Simulation summary

Within DFT-r2SCAN, rubidium hydrogen selenide (RbHSe) (#11) is found to have a computed E<sub>g</sub> (direct) of 3.153 eV.